Computed values

According to PBEsol+DMFT, Co2 Na3 O6 Sb1 (space group C2/m) (remark: doubtful: the result may owe much to the strain of another method's geometry) has a theoretical E_gap of 2.40 eV. At the r²SCAN+D3(BJ) level, a neutral Zr vacancy (VZr) in S3 Se1 Sn1 Zr1 (space group Cm) (36 atoms/cell) shows a theoretical largest eigenvalue gap in the neighborhood of the Fermi level of 0.478 eV and a theoretical ε(lowest unoccupied) − ε(highest occupied) of 0.478 eV. At the r²SCAN+D3(BJ) level, a neutral Sc vacancy (Vac_Sc) (site 2 of 2) in Sc₂ZnVO₆ (scandium zinc vanadium oxide) (space group P1) (30 atoms/cell) shows a net magnetic moment of the simulation cell (spin only) of 0.000 μ_B and a largest local magnetic moment (spin contribution) of 0.000 μ_B. At the rev-vdW-DF2 level, the (100) face of intermetallic BaPt₂Al₂ (space group P4/nmm) (4.4 Å thick layer) shows a DOS within ~0.2 eV of EF of 0.397 states/eV per atom. According to DFT-r2SCAN, the (100) face of intermetallic CaLa₅Au₆ (space group Immm) (7.9 Å thick layer) has an average distance from each atom to its closest neighbor of 3.121 angstrom, an extent of the slab's atomic coordinates along the surface normal of 5.464 angstrom and a separation of the closest pair of atoms of 3.064 angstrom. At the DFT-HSE06 level, a neutral Pt vacancy in PtPd3In4 (space group R3) (32-atom cell, from the pure elements) (remark: doubtful: it includes the strain energy of another functional's geometry) shows an E_form of 1.63 eV. According to optB88-vdW, Nb2MoGa2 (space group P4/mbm) has a DOS within ~0.2 eV of EF of 0.377 states/eV per atom. At the DFT-PBEsol level, intermetallic MnPdNi₄ (space group P-1) shows a DOS within ~0.4 eV of EF of 1.261 states/eV per atom, a near-EF spin polarization of -29.78 % and a largest local magnetic moment (spin contribution) of 3.333 μ_B. At the DFT-PBEsol level, the (010) face of Al2 Cu1 I1 Se3 (space group Cm) (7.8 Å thick layer) shows a theoretical min. direct gap of 0.835 eV. At the optB88-vdW level, Y substituting for Mo (YMo) in 2H-molybdenum diselenide (1-in-8 replacement) (remark: doubtful: it includes the strain energy of another functional's geometry) shows an energy of substitution of 0.30 eV. At the rVV10 level, Se substituting for Te (SeTe) (site 1 of 7) in Bi3 S2 Sb3 Te7 (space group P1) (1-in-14 replacement) shows an energy of substitution of -0.31 eV. At the PET-OMat-S (machine-learned potential) level, a neutral Mg-on-Rh antisite (MgRh) in intermetallic MgRh₂Ga₄ (space group P4₂/mnm) (28 atoms per supercell, pure elements as reference) shows an E_form of 1.94 eV. According to r²SCAN+rVV10, a neutral Br vacancy (VBr) in Rb₄PbBr₆ (rubidium lead bromide) (space group R-3c) (44 atoms/cell) has a net magnetic moment of the simulation cell (spin only) of 1 μ_B and a largest local magnetic moment (spin contribution) of 0.351 μ_B. At the DFT (LDA) level, a neutral Pd vacancy (5-fold site) in Ba2CaPd3Bi4 (space group P-4m2) (30-atom cell, from the pure elements) (remark: doubtful: it includes the strain energy of another functional's geometry) shows an E_form of 0.94 eV. At the PET-OMat-S (machine-learned potential) level, a neutral Sr vacancy (VSr) (site 2 of 2) in intermetallic Sr₃ScIn₁₂ (space group P4/mmm) (32 atoms per supercell, pure elements as reference) shows an E_form of 1.88 eV. According to DFT-r2SCAN, Pb4 S1 Se4 Sn1 (space group C2/m) has a cell volume per atom of 28.5 Å³ per atom.